Simulation summary

At the r2SCAN meta-GGA level, the S atom at the [1-210]-axis symmetric tilt grain boundary on the (10-11) plane of hcp Ru (solute at its minimum-energy site, area per solute 0.66 nm²) shows a distance between the sulfur solute and its closest ruthenium neighbor of 2.41 Å, a net Bader charge of the S solute of -0.61 e and a Voronoi volume of the S solute of 12.9 Å^3.

According to r2SCAN meta-GGA, S_Al at the Σ5 (310)[001] STGB of CsCl-type RuAl (solute at its minimum-energy site, area per solute 0.84 nm²) has a distance between the sulfur solute and its closest ruthenium neighbor of 2.30 Å, a distance between the sulfur solute and its closest aluminum neighbor of 2.57 Å, a net Bader charge of the S solute of -0.88 e and a Voronoi volume of the S solute of 13.9 Å^3.